Computed values

| Compound | System | Theory | Remark | Result |
|---|---|---|---|---|
| subsurface interstitial H under the Mo/Si-terminated tetragonal MoSi2(110) surface | 1.9 H atoms/nm², most stable site 2.15 to 4.3 Å deep | rev-vdW-DF2 | - | maximum relaxation distance of any host atom 0.21 angstrom; host-lattice strain energy 0.31 eV |
| S_ad on CoAl(110) (mixed Al/Co termination) | lowest-energy site at a coverage of 1.5 S/nm² | rev-vdW-DF2 | - | maximum relaxation distance of any host atom 0.11 angstrom; host-lattice strain energy 0.10 eV |
| saddle point for O diffusing into ferromagnetic Ni(111) | O adlayer at 4.2 atoms nm⁻², 2 per cell, its weakest-bound atom between the most stable site no deeper than 2.15 Å and the most stable site 2.15–4.3 Å deep, other adatoms left on the surface | rev-vdW-DF2 | - | maximum host displacement Δr_max due to all O atoms in the cell 0.28 angstrom; total host strain energy E_strain from all O atoms in the cell 1.93 eV |
| subsurface C interstitial in TiN(100) | 1.4 C nm⁻², minimum-energy site for 2.15 Å ≤ depth ≤ 4.3 Å | rev-vdW-DF2 | a host atom moved far off its site | maximum relaxation distance of any host atom 1.40 angstrom; host-lattice strain energy 4.91 eV |
| subsurface interstitial C under the Si/Ti-terminated TiSi(210) surface | axes b < c < a, 1.0 C atoms/nm², most stable site 2.15 to 4.3 Å deep | rev-vdW-DF2 | - | maximum relaxation distance of any host atom 0.27 angstrom; host-lattice strain energy 0.55 eV |
| O in-diffusion saddle point for the Sc termination of ScSi(010) | axes c < a < b, 1.7 O atoms/nm², between its most stable site up to 2.15 Å deep and that 2.15 to 4.3 Å deep | rev-vdW-DF2 | run without spin, though it may be magnetic | maximum relaxation distance of any host atom 0.33 angstrom; host-lattice strain energy 0.47 eV |
| B in-diffusion saddle point for the Al termination of Al₃Ti(110) | B areal density 1.4 nm⁻², path endpoints: lowest-energy sites on the surface and up to 2.15 Å below it | rev-vdW-DF2 | the highest saddle may be that of a move along the surface | maximum relaxation distance of any host atom 0.45 angstrom; host-lattice strain energy 0.50 eV |
| atomic Cl on the Ni-terminated δ-Ni2Si(100) surface | b < a < c setting, Cl coverage 1.9 nm⁻², lowest-energy site | rev-vdW-DF2 | - | maximum relaxation distance of any host atom 0.44 angstrom; host-lattice strain energy 0.34 eV |
| P in-diffusion saddle point for the Si termination of IrSi(011) | b shortest, c longest axis, 1.3 P atoms/nm², between the most stable site on top and the most stable within 2.15 Å depth | rev-vdW-DF2 | the saddle leads to a state with a displaced host atom | maximum relaxation distance of any host atom 2.10 angstrom; host-lattice strain energy 4.39 eV |
| activated complex for nitrogen diffusion into the (100) face of molybdenum | N areal density 1.3 nm⁻², path endpoints: lowest-energy sites on the surface and up to 2.15 Å below it | rev-vdW-DF2 | - | maximum relaxation distance of any host atom 0.41 angstrom; host-lattice strain energy 1.46 eV |
| subsurface N_i in Ru(101̄0) | N adlayer at 4.3 at./nm² (3 at./cell), most weakly held atom buried at its energetically preferred site no more than 2.15 Å down, rest of the layer still on the surface | rev-vdW-DF2 | - | maximum host displacement Δr_max due to all N atoms in the cell 0.82 angstrom; total host strain energy E_strain from all N atoms in the cell 2.02 eV |
| adatom of phosphorus on the (100)-oriented rhodium surface | lowest-energy site at a coverage of 1.7 P/nm² | rev-vdW-DF2 | - | maximum relaxation distance of any host atom 0.09 angstrom; host-lattice strain energy 0.14 eV |
| transition state for diffusion of O into the Si/Ti-terminated C54-TiSi2(131) surface | axes a < b < c, the most weakly bound atom of an adsorbed layer of 5.4 O atoms/nm² (4 per cell), with the others left on the surface, between its most stable site up to 2.15 Å deep and that 2.15 to 4.3 Å deep | rev-vdW-DF2 | - | maximum host displacement Δr_max due to all O atoms in the cell 0.39 angstrom; total host strain energy E_strain from all O atoms in the cell 1.76 eV |
| F at a subsurface interstitial site of the Si/Ti-terminated Ti₅Si₃(0001) surface | F adlayer at 4.2 at./nm² (2 at./cell), most weakly held atom buried at its energetically preferred site no more than 2.15 Å down, rest of the layer still on the surface | rev-vdW-DF2 | run without spin, though it may be magnetic | maximum host displacement Δr_max due to all F atoms in the cell 0.13 angstrom; total host strain energy E_strain from all F atoms in the cell 0.31 eV |
| activated complex for nitrogen diffusion into the (100) face of copper | N overlayer of areal density 5.1 nm⁻² (3 atoms per cell), most weakly held atom between its optimal sites on the surface and no more than 2.15 Å beneath it, remainder left adsorbed | rev-vdW-DF2 | - | maximum host displacement Δr_max due to all N atoms in the cell 1.25 angstrom; total host strain energy E_strain from all N atoms in the cell 1.54 eV |
| the transition state for diffusion of H into the Si-terminated MnP-type RhSi(011) surface | axes b < a < c, the most weakly bound atom of an adsorbed layer of 10.1 H atoms/nm² (8 per cell), with the others left on the surface, between its most stable site up to 2.15 Å deep and that 2.15 to 4.3 Å deep | rev-vdW-DF2 | - | maximum host displacement Δr_max due to all H atoms in the cell 0.30 angstrom; total host strain energy E_strain from all H atoms in the cell 1.00 eV |
| subsurface N interstitial at the Si-terminated NbSi₂(101̄2) surface | 1.0 N nm⁻², minimum-energy site for 2.15 Å ≤ depth ≤ 4.3 Å | rev-vdW-DF2 | - | maximum relaxation distance of any host atom 0.42 angstrom; host-lattice strain energy 1.30 eV |